Computed values

DFT (r2SCAN) run on CdTi5 (P-6m2), at 10 GPa finished: lowest optical phonon at the zone centre (negative if imaginary) = 50.65 cm⁻¹
hybrid DFT (HSE06) run on MgPb5SSe5 (P2/m), +3% equibiaxial strain in (001) finished: lowest optical phonon at the zone centre (negative if imaginary) = -27.21 cm⁻¹
PET-OMat-S (machine-learned potential) run on ScIrGa2 (Cmcm), at 1.5 GPa finished: lowest optical phonon at the zone centre (negative if imaginary) = 72.78 cm⁻¹
DFT (PBEsol) run on B19 VPt (Pmma), +3% strain applied along the [001] axis finished: lowest optical phonon at the zone centre (negative if imaginary) = 92.95 cm⁻¹
PET-MAD-S 1.6 (machine-learned potential) run on YPd2Al (R-3m) finished: lowest optical phonon at the zone centre (negative if imaginary) = 123.9 cm⁻¹
DFT (r2SCAN) run on Mg5STe4 (R3m) finished: lowest optical phonon at the zone centre (negative if imaginary) = 28.65 cm⁻¹
MACE-MPA-0 (machine-learned potential) run on Hf3TiIr4 (Imm2), -1.5% (100) biaxial strain, out-of-plane dimension fixed finished: lowest optical phonon at the zone centre (negative if imaginary) = 29.04 cm⁻¹
DFT-LDA run on Sn2PbSi (P-6m2), -3% strain applied along the [0001] axis finished: lowest optical phonon at the zone centre (negative if imaginary) = 20.60 cm⁻¹
DFT (PBEsol) run on BaBi2B2O7 (R32) finished: lowest optical phonon at the zone centre (negative if imaginary) = -74.63 cm⁻¹, mean electronic relative permittivity = 4.458, long-wavelength refractive index (mean over directions) = 2.111, birefringence (extraordinary less ordinary index) = -0.297
r2SCAN+D4 run on KClF2 (R-3m) finished: lowest optical phonon at the zone centre (negative if imaginary) = 92.20 cm⁻¹, mean electronic relative permittivity = 2.050, long-wavelength refractive index (mean over directions) = 1.432, birefringence (extraordinary less ordinary index) = 0.270
PET-MAD-S 1.6 (machine-learned potential) run on Ta2Al (I4/mmm) finished: lowest optical phonon at the zone centre (negative if imaginary) = 135.6 cm⁻¹
PET-OMAD-S (machine-learned potential) run on La3Au3SbP2H3 (R3) finished: lowest optical phonon at the zone centre (negative if imaginary) = 56.54 cm⁻¹
hybrid DFT (HSE06) run on Hf2Si (I4/mcm), +2.4% biaxial strain in the (001) plane, other dimensions held finished: lowest optical phonon at the zone centre (negative if imaginary) = 94.94 cm⁻¹
Stillinger-Weber (force field) run on Zn4SSe2Te (Pmm2), +3.6% shear strain between [100] and [010] finished: lowest optical phonon at the zone centre (negative if imaginary) = 68.35 cm⁻¹
DFT (r2SCAN) run on AgAlSiTe4 (I-4) finished: lowest optical phonon at the zone centre (negative if imaginary) = 45.78 cm⁻¹, mean lattice thermal conductivity at 300 K = 2.430 W/(m K), lattice thermal conductivity across the c axis at 300 K = 2.358 W/(m K), lattice thermal conductivity along the c axis at 300 K = 2.574 W/(m K), mean lattice thermal conductivity at 300 K with a single isotope of each element = 2.462 W/(m K)
DFT (PBEsol) run on YPb2SbO6 (C2/m) finished: lowest optical phonon at the zone centre (negative if imaginary) = -29.56 cm⁻¹
DFT-LDA run on Cd2HgS2Te (Imm2) finished: lowest optical phonon at the zone centre (negative if imaginary) = 29.59 cm⁻¹
HSE06+D3(BJ) run on NbSe2IBr (P-1) finished: lowest optical phonon at the zone centre (negative if imaginary) = 61.80 cm⁻¹
vdW-DF-C09 run on In2BiSbO8 (Immm) finished: lowest optical phonon at the zone centre (negative if imaginary) = -78.74 cm⁻¹
PET-OMat-S (machine-learned potential) run on SrHfP2O8 (P-3m1) finished: lowest optical phonon at the zone centre (negative if imaginary) = -42.54 cm⁻¹
SevenNet-l3i5 (machine-learned potential) run on SnCd3SSe3 (R3m) finished: lowest optical phonon at the zone centre (negative if imaginary) = 17.17 cm⁻¹
DFT (PBEsol) run on Rh2ZnAl (Fm-3m), -1% strain applied along the [001] axis finished: lowest optical phonon at the zone centre (negative if imaginary) = 198.7 cm⁻¹
DFT (PBEsol) run on GaAl2N2P (I-4m2) finished: lowest optical phonon at the zone centre (negative if imaginary) = 158.6 cm⁻¹
DFT-LDA run on hexagonal CdTe finished: lowest optical phonon at the zone centre (negative if imaginary) = 24.88 cm⁻¹